First-principles data

crystal & system & functional & remark & result \\
\hline
strontium- and titanium-codoped wurtzite AlN, with 12.5% and 12.5% of cation sites occupied, respectively & no applied stress, one SQS realization with cell contents Al36Sr6Ti6N48, uniformly poled (one domain) & HSE & not checked against measurements & 33 component of the piezoelectric stress tensor e 1.25 C/m2; 31 component of the piezoelectric stress tensor e -0.42 C/m2; 15 component of the piezoelectric stress tensor e -0.31 C/m2; effective thin-film piezoelectric coefficient e31,f -0.90 C/m2 \\
polar o-Hf0.5Zr0.5O2 co-doped on the cation sublattice with Al (12.5%) and Nb (12.5%) & no applied stress, random alloy modelled by one Hf12Zr12Al4Nb4O64 SQS, single-domain, axis convention: 1 the longest axis, 3 parallel to P on the fluorite-referenced branch & r2SCAN+rVV10 & not checked against measurements; functionals disagree widely & 33 component of the piezoelectric stress tensor e -2.06 C/m2 \\
Pca2₁ HfO2 with 6.25% La on cation sites, compensated by vacancies on 1.56% of O sites & (001) thin film under -2% epitaxial strain, equal biaxial, one Hf30La2O63 SQS supercell, single-domain, Cartesian 1 along the longest lattice vector of the polar cell, 3 along +P with fluorite as the zero of polarization & GGA-PBEsol & not checked against measurements & 33 component of the piezoelectric stress tensor e -0.87 C/m2; 31 component of the piezoelectric stress tensor e -0.90 C/m2; 32 component of the piezoelectric stress tensor e -1.49 C/m2; 15 component of the piezoelectric stress tensor e -0.04 C/m2; 24 component of the piezoelectric stress tensor e 0.77 C/m2 \\
lithium- and yttrium-codoped wurtzite ZnO, with 4.17% and 4.17% of cation sites occupied, respectively & no applied stress, one SQS realization with cell contents Zn44Li2Y2O48, uniformly poled (one domain) & r²SCAN & not checked against measurements & 33 component of the piezoelectric stress tensor e 1.50 C/m2; 31 component of the piezoelectric stress tensor e -0.67 C/m2; 15 component of the piezoelectric stress tensor e -0.49 C/m2; effective thin-film piezoelectric coefficient e31,f -1.53 C/m2 \\
wurtzite GaN with Mg on 6.25% of the cation sites and compensating vacancies on 2.08% of the N sites & stress-free, one quasi-random Ga45Mg3N47 cell, single domain & r²SCAN & not checked against measurements & 33 component of the piezoelectric stress tensor e 0.80 C/m2; 31 component of the piezoelectric stress tensor e -0.45 C/m2; 15 component of the piezoelectric stress tensor e -0.29 C/m2; effective thin-film piezoelectric coefficient e31,f -0.65 C/m2 \\
Pca21-phase ZrO2 doped with 6.25% Y and 6.25% Gd (cation-site basis) and containing 3.12% compensating O vacancies (O-site basis) & no applied stress, random alloy modelled by one Zr28Y2Gd2O62 SQS, single-domain, axis convention: 1 the longest axis, 3 parallel to P on the fluorite-referenced branch & r2SCAN+rVV10 & not checked against measurements; a more distorted form of the stress-free polar phase is lower & 33 component of the piezoelectric stress tensor e -1.00 C/m2; 31 component of the piezoelectric stress tensor e -0.10 C/m2; 32 component of the piezoelectric stress tensor e -1.21 C/m2; 15 component of the piezoelectric stress tensor e 0.04 C/m2; 24 component of the piezoelectric stress tensor e 0.81 C/m2 \\
wurtzite AlN with Gd on 33.3% of the cation sites & (0001) film at +1% biaxial strain, one quasi-random Al32Gd16N48 cell, single domain & r2SCAN+rVV10 & not checked against measurements & 33 component of the piezoelectric stress tensor e 1.99 C/m2; 31 component of the piezoelectric stress tensor e -0.73 C/m2; 15 component of the piezoelectric stress tensor e -0.38 C/m2; effective thin-film piezoelectric coefficient e31,f -1.72 C/m2 \\
wurtzite AlN with Mg on 4.17% of the cation sites and Zr on 4.17% of the cation sites & stress-free, one quasi-random Al44Mg2Zr2N48 cell, single domain & GGA-PBEsol & not checked against measurements & 33 component of the piezoelectric stress tensor e 1.80 C/m2; 31 component of the piezoelectric stress tensor e -0.67 C/m2; 15 component of the piezoelectric stress tensor e -0.34 C/m2; effective thin-film piezoelectric coefficient e31,f -1.32 C/m2 \\
Pca2₁ ZrO2 with 6.25% Sr on cation sites, compensated by vacancies on 3.12% of O sites & (001) thin film under 0% epitaxial strain, equal biaxial, one Zr30Sr2O62 SQS supercell, single-domain, Cartesian 1 along the longest lattice vector of the polar cell, 3 along +P with fluorite as the zero of polarization & GGA-PBEsol & not checked against measurements & 33 component of the piezoelectric stress tensor e -1.45 C/m2; 31 component of the piezoelectric stress tensor e -1.11 C/m2; 32 component of the piezoelectric stress tensor e -1.95 C/m2; 15 component of the piezoelectric stress tensor e -0.29 C/m2; 24 component of the piezoelectric stress tensor e 0.61 C/m2 \\
zinc- and silicon-codoped wurtzite Al0.75Sc0.25N, with 4.17% and 4.17% of cation sites occupied, respectively & no applied stress, one SQS realization with cell contents Al32Sc12Si2Zn2N48, uniformly poled (one domain) & r2SCAN+rVV10 & not checked against measurements & 33 component of the piezoelectric stress tensor e 2.20 C/m2; 31 component of the piezoelectric stress tensor e -0.70 C/m2; 15 component of the piezoelectric stress tensor e -0.29 C/m2; effective thin-film piezoelectric coefficient e31,f -1.83 C/m2 \\
w-Al0.67Sc0.33N:(Si,C) with Si substituting 4.17% of cations and C substituting 4.17% of anions & no applied stress, one SQS realization with cell contents Al30Sc16Si2C2N46, uniformly poled (one domain) & GGA-PBEsol & not checked against measurements & 33 component of the piezoelectric stress tensor e 2.66 C/m2; 31 component of the piezoelectric stress tensor e -0.78 C/m2; 15 component of the piezoelectric stress tensor e -0.25 C/m2; effective thin-film piezoelectric coefficient e31,f -2.54 C/m2 \\
Pca21-phase ZrO2 doped with 6.25% La and 3.12% Ce (cation-site basis) and containing 1.56% compensating O vacancies (O-site basis) & no applied stress, random alloy modelled by one Zr29La2CeO63 SQS, single-domain, axis convention: 1 the longest axis, 3 parallel to P on the fluorite-referenced branch & HSE & not checked against measurements & 33 component of the piezoelectric stress tensor e -1.37 C/m2; 31 component of the piezoelectric stress tensor e -1.68 C/m2; 32 component of the piezoelectric stress tensor e -1.64 C/m2; 15 component of the piezoelectric stress tensor e -0.31 C/m2; 24 component of the piezoelectric stress tensor e 0.62 C/m2 \\
wurtzite GaN with Li on 12.5% of the cation sites and Nb on 12.5% of the cation sites & stress-free, one quasi-random Ga36Li6Nb6N48 cell, single domain & r²SCAN & not checked against measurements; the gap is narrow, which makes responses unsure; functionals disagree widely & 33 component of the piezoelectric stress tensor e -0.49 C/m2 \\
polar orthorhombic (Pca21) Hf0.5Zr0.5O2 with Sr on 3.12% of the cation sites and compensating vacancies on 1.56% of the O sites & (001) film at -1% biaxial strain, one quasi-random Zr16Hf15SrO63 cell, single domain, axis 1 the long one and 3 along the polarization as counted from fluorite & r2SCAN+rVV10 & not checked against measurements & 33 component of the piezoelectric stress tensor e -1.23 C/m2; 31 component of the piezoelectric stress tensor e -1.04 C/m2; 32 component of the piezoelectric stress tensor e -1.73 C/m2; 15 component of the piezoelectric stress tensor e -0.13 C/m2; 24 component of the piezoelectric stress tensor e 0.67 C/m2 \\
wurtzite ZnO with Na on 4.17% of the cation sites and Sc on 4.17% of the cation sites & stress-free, one quasi-random Zn44Na2Sc2O48 cell, single domain & HSE & not checked against measurements & 33 component of the piezoelectric stress tensor e 1.25 C/m2; 31 component of the piezoelectric stress tensor e -0.55 C/m2; 15 component of the piezoelectric stress tensor e -0.41 C/m2; effective thin-film piezoelectric coefficient e31,f -1.20 C/m2 \\
Ta,N-codoped polar orthorhombic HfO2 (Pca2₁) with Ta on 12.5% of cation sites and N on 6.25% of anion sites & no applied stress, random alloy modelled by one Hf28Ta4O60N4 SQS, single-domain, axis convention: 1 the longest axis, 3 parallel to P on the fluorite-referenced branch & HSE & not checked against measurements & 33 component of the piezoelectric stress tensor e -1.16 C/m2; 31 component of the piezoelectric stress tensor e -2.21 C/m2; 32 component of the piezoelectric stress tensor e -1.52 C/m2; 15 component of the piezoelectric stress tensor e -0.41 C/m2; 24 component of the piezoelectric stress tensor e 0.60 C/m2 \\